Calculations on triclinic AlPTe2Se2 (P1) with r2SCAN (remark: doubtful) yield a harmonic average of the effective mass of holes over crystal directions of 0.793 m_0.